Computed values

r2SCAN+U+rVV10 run on KHgMnCl5 in C2/c finished: mean Bader effective charge QB of K = 0.88 e, mean Bader effective charge QB of Hg = 0.97 e, mean Bader effective charge QB of Mn = 1.41 e, mean Bader effective charge QB of Cl = -0.65 e
r2SCAN+rVV10 run on Tl2PuBr6 in P-31m finished: mean Bader effective charge QB of Tl = 0.70 e, mean Bader effective charge QB of Pu = 2.05 e, mean Bader effective charge QB of Br = -0.57 e
r²SCAN run on ZrRh3B in Pm-3m finished: mean Bader effective charge QB of Zr = 1.87 e, mean Bader effective charge QB of Rh = -0.63 e, mean Bader effective charge QB of B = 0.02 e
r²SCAN run on ZrVSi in P4/nmm finished: mean Bader effective charge QB of Zr = 1.31 e, mean Bader effective charge QB of V = 0.56 e, mean Bader effective charge QB of Si = -1.87 e
r²SCAN run on Sc2RhPtGa4 in Amm2 finished: mean Bader effective charge QB of Sc = 1.61 e, mean Bader effective charge QB of Rh = -1.37 e, mean Bader effective charge QB of Pt = -1.71 e, mean Bader effective charge QB of Ga = -0.04 e
r²SCAN run on MgPd6Sb2 in P-62m finished: mean Bader effective charge QB of Mg = 1.58 e, mean Bader effective charge QB of Pd = -0.44 e, mean Bader effective charge QB of Sb = 0.52 e
r2SCAN+rVV10 run on TeSe2O6 in R3 finished: mean Bader effective charge QB of Te = 2.55 e, mean Bader effective charge QB of Se = 2.08 e, mean Bader effective charge QB of O = -1.12 e
r²SCAN run on Hf2CuAuGa2 in P3m1 finished: mean Bader effective charge QB of Hf = 1.61 e, mean Bader effective charge QB of Cu = -0.66 e, mean Bader effective charge QB of Au = -1.65 e, mean Bader effective charge QB of Ga = -0.45 e
r2SCAN+rVV10 run on LaCoSi in P4/nmm finished: mean Bader effective charge QB of La = 1.19 e, mean Bader effective charge QB of Co = -0.56 e, mean Bader effective charge QB of Si = -0.63 e
r²SCAN run on Ta2NbC3 in Immm finished: mean Bader effective charge QB of Ta = 2.02 e, mean Bader effective charge QB of Nb = 1.81 e, mean Bader effective charge QB of C = -1.95 e
r²SCAN run on NaBaUN3 in C2/c finished: mean Bader effective charge QB of Na = 0.83 e, mean Bader effective charge QB of Ba = 1.44 e, mean Bader effective charge QB of U = 2.36 e, mean Bader effective charge QB of N = -1.55 e
r²SCAN run on HfZn2Ga5 in C2/m finished: mean Bader effective charge QB of Hf = 1.30 e, mean Bader effective charge QB of Zn = 0.06 e, mean Bader effective charge QB of Ga = -0.28 e
r2SCAN+rVV10 run on Cs2Cu2AuI6 in C2/m finished: mean Bader effective charge QB of Cs = 0.83 e, mean Bader effective charge QB of Cu = 0.37 e, mean Bader effective charge QB of Au = 0.04 e, mean Bader effective charge QB of I = -0.41 e
r2SCAN+rVV10 run on C15H9ClO in P21 finished: mean Bader effective charge QB of C = 0.05 e, mean Bader effective charge QB of H = 0.08 e, mean Bader effective charge QB of O = -1.18 e, mean Bader effective charge QB of Cl = -0.26 e
r²SCAN run on Na2Hg2OsO6 in C2/m finished: mean Bader effective charge QB of Na = 0.88 e, mean Bader effective charge QB of Hg = 0.85 e, mean Bader effective charge QB of Os = 2.57 e, mean Bader effective charge QB of O = -1.01 e
r2SCAN+rVV10 run on La6RhP2S3 in C2/m finished: mean Bader effective charge QB of La = 1.62 e, mean Bader effective charge QB of Rh = -1.69 e, mean Bader effective charge QB of P = -1.81 e, mean Bader effective charge QB of S = -1.46 e